DFT results

NiPdIn4 (P4/mmm, no. 123); SCAN+rVV10; alloy formation enthalpy from the Fm-3m parent compounds PdIn2 and NiIn2 2.051 meV per atom